Relaxed structures from a DFT study of these cases:
- the etch step (*Ge)(*GeH)(*Si)SiH + F2(g) → (*Ge)(*GeH)SiHF + *SiF (F2 breaking the Si-Si back bond) on Si0.5Ge0.5(100)-(2×1), with one H on each dimer atom
- the etch step F2(g) → 2 F (together on its neighbour Si), with the surface's Si-Si and Si-Ge parted, and Si-Ge formed (the first reaction of F2 near the Si-Si back bond of (*Ge)(*GeH)(*Si)SiH) on Si0.5Ge0.5(100)-(2×1), with one H on each dimer atom

They can include metastable forms, forms that only their symmetry keeps from distorting, and reference structures, such as a clean host or a free molecule. Many lattices were held, and may come from another functional. Learned potentials proposed many of the starting structures, and made any amorphous part.

A slab (2 F, 28 Ge, 24 H and 28 Si atoms), relaxed in r2SCAN+rVV10 with the first 32 atoms held:
82
Lattice="11.0667 0 0 0 11.0667 0 0 0 25" pbc="T T F"
H 3.598 0.842 6.015
H 9.121 0.841 6.005
H 4.704 1.916 6.021
H 10.257 1.954 6.036
H 0.807 3.582 6.037
H 6.372 3.599 6.016
H 1.93 4.685 6.029
H 7.483 4.721 6.046
H 9.133 6.326 6.044
H 3.584 6.371 6
H 4.724 7.489 6.036
H 10.237 7.505 6.044
H 0.831 9.102 6.049
H 6.342 9.119 6.042
H 1.928 10.234 6.016
H 7.467 10.225 6.018
Ge 2.767 0 6.959
Ge 8.3 0 6.959
Si 0 2.767 6.959
Ge 5.533 2.767 6.959
Ge 2.767 5.533 6.959
Si 8.3 5.533 6.959
Si 0 8.3 6.959
Si 5.533 8.3 6.959
Si 1.383 1.383 8.343
Ge 6.917 1.383 8.343
Si 4.15 4.15 8.343
Ge 9.683 4.15 8.343
Si 1.383 6.917 8.343
Si 6.917 6.917 8.343
Ge 4.15 9.683 8.343
Ge 9.683 9.683 8.343
Si 2.732 2.79 9.686
Si 0.055 5.508 9.699
Ge 5.543 5.531 9.718
Ge 2.735 8.297 9.732
Si 8.25 8.304 9.685
Si 5.537 11.056 9.715
Ge 0.016 0.036 9.784
Ge 8.333 2.747 9.803
Ge 4.078 1.326 11.027
Ge 9.677 6.914 10.977
Si 1.357 4.116 11.128
Si 6.938 4.181 11.091
Si 1.468 9.75 11.105
Si 9.712 1.39 11.248
Ge 4.143 6.922 11.175
Ge 6.877 9.652 11.158
Ge 5.52 2.756 12.344
Ge 0.028 8.327 12.328
Si 8.322 5.567 12.391
Si 2.919 10.918 12.527
Si 0.051 2.747 12.594
Ge 2.738 5.491 12.579
Si 5.461 8.324 12.611
Ge 8.276 11.064 12.64
Si 6.763 6.705 13.727
Si 1.504 1.263 13.777
Si 9.857 9.684 13.836
Ge 4.164 4.022 13.913
Ge 9.627 4.223 13.891
Ge 1.351 7.018 13.9
Ge 6.786 1.443 13.952
Si 4.295 9.538 14.323
F 7.56 7.578 14.996
Si 5.969 4.994 15.101
Si 0.509 10.658 15.068
Si 4.987 0.52 15.229
Ge 3.212 2.177 15.169
Ge 7.745 3.316 15.182
Si 10.713 5.948 15.162
Ge 2.179 8.897 15.24
Ge 9.448 7.993 15.447
F 5.093 8.587 15.487
H 0.037 0.013 16.421
H 0.05 5.53 16.535
H 5.651 5.532 16.453
H 5.437 0.36 16.645
H 2.765 2.606 16.585
H 8.144 2.986 16.638
H 2.291 8.428 16.713
H 9.104 8.408 16.893

A slab (2 F, 28 Ge, 24 H and 28 Si atoms), relaxed in r2SCAN+rVV10 with the first 32 atoms held:
82
Lattice="11.0667 0 0 0 11.0667 0 0 0 25" pbc="T T F"
H 3.598 0.842 6.015
H 9.121 0.841 6.005
H 4.704 1.916 6.021
H 10.257 1.954 6.036
H 0.807 3.582 6.037
H 6.372 3.599 6.016
H 1.93 4.685 6.029
H 7.483 4.721 6.046
H 9.133 6.326 6.044
H 3.584 6.371 6
H 4.724 7.489 6.036
H 10.237 7.505 6.044
H 0.831 9.102 6.049
H 6.342 9.119 6.042
H 1.928 10.234 6.016
H 7.467 10.225 6.018
Ge 2.767 0 6.959
Ge 8.3 0 6.959
Si 0 2.767 6.959
Ge 5.533 2.767 6.959
Ge 2.767 5.533 6.959
Si 8.3 5.533 6.959
Si 0 8.3 6.959
Si 5.533 8.3 6.959
Si 1.383 1.383 8.343
Ge 6.917 1.383 8.343
Si 4.15 4.15 8.343
Ge 9.683 4.15 8.343
Si 1.383 6.917 8.343
Si 6.917 6.917 8.343
Ge 4.15 9.683 8.343
Ge 9.683 9.683 8.343
Ge 11.047 0.051 9.738
Si 2.737 2.799 9.658
Si 0.087 5.474 9.679
Ge 5.546 5.543 9.744
Ge 2.762 8.274 9.73
Si 8.261 8.274 9.699
Si 5.554 11.011 9.731
Ge 8.307 2.807 9.845
Ge 9.728 6.87 10.939
Ge 4.141 1.395 10.971
Si 1.422 9.736 11.003
Si 1.38 4.085 11.126
Si 9.674 1.364 11.209
Si 6.958 4.3 11.209
Ge 4.136 6.896 11.224
Ge 6.874 9.585 11.217
Si 2.728 0.039 12.325
Ge 0.051 8.32 12.268
Ge 5.561 2.765 12.37
Si 0.05 2.668 12.524
Si 8.459 5.657 12.532
Ge 2.745 5.438 12.611
Ge 8.299 11.009 12.615
Si 5.405 8.291 12.727
Si 1.356 1.197 13.818
Ge 9.738 4.104 13.834
Si 9.688 9.458 13.788
Si 3.963 9.83 13.807
Ge 6.808 1.386 13.944
Ge 1.33 6.988 13.862
Ge 4.181 3.954 13.953
Ge 8.803 7.293 14.431
Si 5.621 7.1 14.818
Si 0.336 10.495 15.032
Si 4.939 0.427 15.12
Ge 7.85 3.251 15.138
Si 10.667 5.911 15.061
F 4.039 6.874 15.145
Ge 2.169 8.905 15.119
Ge 3.154 2.094 15.154
Si 5.986 4.819 15.302
H 7.793 7.242 15.593
F 5.902 8.217 15.947
H 11.007 10.964 16.392
H 10.899 5.726 16.522
H 5.295 11.048 16.496
H 2.746 2.5 16.587
H 8.274 2.906 16.584
H 2.566 8.604 16.576
H 5.555 4.788 16.735

A slab (2 F, 28 Ge, 24 H and 28 Si atoms), relaxed in r2SCAN+rVV10 with the first 32 atoms held:
82
Lattice="11.0667 0 0 0 11.0667 0 0 0 22.5" pbc="T T F"
H 3.598 0.842 6.015
H 9.121 0.841 6.005
H 4.704 1.916 6.021
H 10.257 1.954 6.036
H 0.807 3.582 6.037
H 6.372 3.599 6.016
H 1.93 4.685 6.029
H 7.483 4.721 6.046
H 9.133 6.326 6.044
H 3.584 6.371 6
H 4.724 7.489 6.036
H 10.237 7.505 6.044
H 0.831 9.102 6.049
H 6.342 9.119 6.042
H 1.928 10.234 6.016
H 7.467 10.225 6.018
Ge 2.767 0 6.959
Ge 8.3 0 6.959
Si 0 2.767 6.959
Ge 5.533 2.767 6.959
Ge 2.767 5.533 6.959
Si 8.3 5.533 6.959
Si 0 8.3 6.959
Si 5.533 8.3 6.959
Si 1.383 1.383 8.343
Ge 6.917 1.383 8.343
Si 4.15 4.15 8.343
Ge 9.683 4.15 8.343
Si 1.383 6.917 8.343
Si 6.917 6.917 8.343
Ge 4.15 9.683 8.343
Ge 9.683 9.683 8.343
Si 5.534 0.016 9.699
Si 2.726 2.812 9.686
Si 0.068 5.505 9.725
Ge 5.532 5.528 9.726
Ge 2.76 8.26 9.746
Si 8.267 8.289 9.677
Ge 11.061 0.048 9.763
Ge 8.322 2.744 9.797
Ge 4.123 1.408 11.02
Ge 9.657 6.881 11.005
Si 1.394 9.686 11.041
Si 6.908 4.151 11.086
Ge 6.93 9.718 11.085
Si 9.718 1.412 11.234
Si 1.404 4.132 11.184
Ge 4.174 6.905 11.243
Si 2.746 11.049 12.337
Si 8.237 5.53 12.387
Ge 0.009 8.294 12.364
Ge 5.547 2.773 12.455
Si 5.543 8.417 12.528
Si 0.02 2.779 12.596
Ge 8.357 11.032 12.611
Ge 2.803 5.463 12.727
Si 7.036 7.057 13.72
Si 1.4 1.238 13.792
Si 4.059 9.763 13.802
Ge 6.843 1.344 13.949
Ge 9.587 4.234 13.898
Si 9.803 9.594 13.893
Ge 1.286 6.957 13.96
Ge 4.245 3.973 14.143
F 5.96 6.302 14.682
Si 4.97 0.386 15.115
Ge 3.17 2.044 15.149
Ge 8.81 7.817 15.129
Ge 2.264 8.863 15.125
Si 0.496 10.569 15.067
Si 10.499 6.054 15.169
Ge 7.93 3.074 15.284
Si 5.847 4.077 15.994
H 8.612 2.467 16.535
H 8.319 8.221 16.534
H 0.143 10.998 16.452
H 5.319 11.003 16.493
H 2.738 2.348 16.601
H 10.826 5.668 16.571
H 2.698 8.551 16.574
H 5.336 2.995 16.891
F 5.96 5.329 16.987
